According to r2SCAN + SOC, holes in In2TeS4 [#87] has a Seebeck coefficient at 300 K and a carrier concentration of 1e+18 cm⁻³ of 734 uV/K, a Seebeck coefficient at 300 K and a carrier concentration of 1e+19 cm⁻³ of 536 uV/K, a Seebeck coefficient at 300 K and a carrier concentration of 1e+20 cm⁻³ of 340 uV/K and a Seebeck coefficient at 300 K and a carrier concentration of 1e+21 cm⁻³ of 154 uV/K. At the HSE06 + SOC level, holes in MgHg2CdSe4 (magnesium mercury cadmium selenide) [#121] shows a Seebeck coefficient at 300 K and a carrier concentration of 1e+18 cm⁻³ of 504 uV/K, a Seebeck coefficient at 300 K and a carrier concentration of 1e+19 cm⁻³ of 311 uV/K, a Seebeck coefficient at 300 K and a carrier concentration of 1e+20 cm⁻³ of 143 uV/K and a Seebeck coefficient at 300 K and a carrier concentration of 1e+21 cm⁻³ of 47 uV/K. At the HSE06 + SOC level, holes in HgZn3Se4 (mercury zinc selenide) [#31] shows a Seebeck coefficient at 300 K and a carrier concentration of 1e+18 cm⁻³ of 446 uV/K, a Seebeck coefficient at 300 K and a carrier concentration of 1e+19 cm⁻³ of 262 uV/K, a Seebeck coefficient at 300 K and a carrier concentration of 1e+20 cm⁻³ of 126 uV/K and a Seebeck coefficient at 300 K and a carrier concentration of 1e+21 cm⁻³ of 40 uV/K. At the HSE06 + SOC level, electrons in TiSn2O6 (titanium tin oxide) [#136] shows a Seebeck coefficient at 300 K and a carrier concentration of 1e+18 cm⁻³ of -499 uV/K, a Seebeck coefficient at 300 K and a carrier concentration of 1e+19 cm⁻³ of -303 uV/K, a Seebeck coefficient at 300 K and a carrier concentration of 1e+20 cm⁻³ of -130 uV/K and a Seebeck coefficient at 300 K and a carrier concentration of 1e+21 cm⁻³ of -43 uV/K.